Calculated properties

[DFT (PBE)] Y3Al2 [P42/mnm], (100) surface, 16.5 Å film: calculated energy gap = 0.00 eV
[r2SCAN meta-GGA] trigonal Hf₅NbC₆ [P-3m1], Sn on the Nb site, 1 of 4 replaced: unit-cell edge length a = 3.271 Å, cell length c = 16.01 Å, mean dopant-site bond length (CN = 6) = 2.326 Å, ΔV_atom/V_atom = 0.776 %
[PET-OMat-S (machine-learned potential)] orthorhombic MgScGe₂ [Amm2], (0 1 0) face, t_film = 6.1 Å: surface formation energy = 1.02 J m⁻²
[DFT (PBE)] cubic ordered Mg₀.₇₅Zn₀.₂₅O [Pm-3m], Ga on the Zn site, 1 of 4 replaced: energy of substitution = 1.07 eV
[DFT (PBEsol)] orthorhombic PdNiSi₂ [Pmc2₁]: V/N = 13.2 A^3/atom
[GW (G0W0 from PBE)] InGaO3 [R32]: calculated energy gap = 3.01 eV; vs observed: InGaO3 (β-Ga2O3 type, C2/m): band gap = 3.3 eV (approximate)
[PBE+D3(BJ)] monoclinic ordered GaAs₀.₆Sb₀.₄ [Cm] (remark: doubtful: it includes the strain energy of another functional's geometry): ΔE_f = -0.22 eV/atom
[DFT (PBE)] rutile vanadium(IV) oxide, (1 0 0) face, t_film = 4.5 Å: E_vac − E_F = 5.53 eV; vs observed: VO2 (P21/c): work function = 4.81 eV
[DFT-LDA] BiSbTe₃, 2D sheet: E_vac − E_VBM = 5.34 eV
[DFT (PBE)] hexagonal ordered Hf₀.₅Ti₀.₅N [P-6m2], (11-20) face, t_film = 6.1 Å: surface formation energy = 2.48 J m⁻²
[DFT (PBEsol)] ordered Mo₀.₇₅W₀.₂₅S₂, 2D sheet (remark: doubtful: the cell and its end members may not have kept one structure): mixing energy relative to isostructural MoS₂ and WS₂ sheets = -1.564 meV atom⁻¹
[HSE06 hybrid DFT] wurtzite indium mononitride, (11-20) face, t_film = 3.5 Å: E_vac − E_VBM = 6.07 eV
[MACE-MPA-0 (machine-learned potential)] tetragonal TaPO₅ [P4/nmm]: C44 = 51.59 GPa, polycrystalline Poisson's ratio ν (Hill average) = 0.262, polycrystalline longitudinal elastic wave velocity v_l = 6.135 km s⁻¹, transverse sound velocity v_t of the polycrystalline aggregate = 3.485 km s⁻¹, Debye temperature Θ_D from the average sound velocity = 500.5 K
[DFT (PBE)] KMnS2 [C2/c]: incompressibility = 23 GPa
[r2SCAN+D4] CdZn2O3 [Cmc21], neutral Cd interstitial, 24-atom cell: calculated largest gap near E_F = 0.453 eV, calculated energy of the lowest unoccupied state relative to the highest occupied state = 0.453 eV
[r2SCAN meta-GGA] Ba2CuO2Cl [R-3m], neutral Cu vacancy, 24-atom cell, from the pure elements (remark: doubtful: it includes the strain energy of another functional's geometry): defect formation energy = 2.22 eV